{"compound": "N_O in amorphous In-Ga-Zn-O (In:Ga:Zn = 1:2:1)", "system": "at an O site with original Ga–O bond lengths of 1.88, 1.93 and 1.98 Å", "method": "DD-PBE0", "remark": "a learned potential made the glass; not checked against measurements, and a related check on crystals missed; a single hole may be bound too weakly; one site in one model", "(+1/0) defect level below the bottom of the conduction band [eV]": 1.16, "(+1/0) defect level above the top of the valence band [eV]": 2.58}
{"compound": "Nb", "space_group": "Im-3m, cubic", "system": "freestanding (100) thin film (t = 2.99 nm), thickness 18 ML, temperature 300 K, current direction [001]", "method": "RPBE on rescaled r2SCAN geometries", "remark": "not checked against measurements", "width-normalised ballistic conductance for a chemical potential shift of -0.2 eV [G₀/nm]": 63.1, "width-normalised ballistic conductance for a chemical potential shift of -0.1 eV [G₀/nm]": 58.0, "width-normalised ballistic conductance for a chemical potential shift of +0.1 eV [G₀/nm]": 49.8, "width-normalised ballistic conductance for a chemical potential shift of +0.2 eV [G₀/nm]": 42.0}
{"compound": "reaction [TeO(OH)5]⁻ + HF ⇌ [TeOF(OH)4]⁻ + H2O in aqueous solution", "method": "r2SCAN-D4/SMD//B3LYP-D4 with 12 explicit outer waters", "remark": "not checked against measurements, and ωB97M-V/SMD's mean absolute error on binding constants is 1.8 log units", "log10(K_eq) at T = 25 °C": 0.7}
{"compound": "amorphous In-Ga-Zn oxide (In:Ga:Zn = 2:1:2)", "system": "In atom (bonded to 6 O; 3.45 Å from the defect) at interstitial H (charge -1; as a hydroxyl; nearest metals Zn at 2.3 Å, Zn at 2.4 Å, In at 2.5 Å, In at 2.7 Å and In at 3.3 Å)", "method": "r2SCAN", "remark": "such values missed their lab check, which had only other elements; a learned potential made the glass; metals trap two of the electrons, and in HSE06 such forms are almost never as stable as charge +1; includes a lasting rearrangement of the glass", "quadrupole coupling constant C_Q of ¹¹⁵In [MHz]": -230, "quadrupolar asymmetry": 0.24}
{"compound": "shorted FeCAP made of (001)-oriented Pca21 HfO2 and Mo(110) electrodes", "system": "6 cation planes thick, bcc Mo strained to fit the film, abrupt single-domain model, polarization counted from cubic fluorite, at the interface that the polarization points toward", "method": "r2SCAN+rVV10", "remark": "not checked against measurements", "interlayer spacing between the last cation layer of the film and the first electrode layer [Å]": 2.57, "rumpling of the electrode's first atomic plane [Å]": 0.39, "Bader charge summed over the near half of the electrode, per interface area [e/nm²]": -0.27, "average Bader charge per O atom in the film's outermost O layer [e]": -1.26, "max. height of film O above the film's terminating cation layer [Å]": 0.85}
{"compound": "neutral S atom interacting with a neutral Sr atom in vacuum", "system": "lowest-lying state found, unrestricted orbitals", "method": "scalar-relativistic r2SCAN", "number of unpaired electrons (n_α − n_β) at r = 0.5 Å": 2, "number of unpaired electrons (n_α − n_β) at r = 0.6 Å": 2, "number of unpaired electrons (n_α − n_β) at r = 0.7 Å": 2, "number of unpaired electrons (n_α − n_β) at r = 0.8 Å": 2, "number of unpaired electrons (n_α − n_β) at r = 0.9 Å": 2, "number of unpaired electrons (n_α − n_β) at r = 1 Å": 2}
{"compound": "pyridine adsorbed on Si0.5Ge0.5(100)-(2×1), with one Cl on each dimer atom", "system": "molecularly adsorbed at 0.82 per nm²", "method": "HSE06-D3//r2SCAN+rVV10", "remark": "not checked against measurements; one random arrangement of the alloy; a bond of the surface opens", "adsorption energy E_ads (negative = exothermic) [eV]": -0.58}
{"compound": "Cl atom elimination from InCl2(PH3) upon gas-phase electron capture to leave the InCl(PH3)⁻ anion", "method": "r2SCAN-D4//ωB97X-D3(BJ)", "remark": "not checked against measurements", "thermodynamic threshold (T = 0 K) [eV]": 1.82}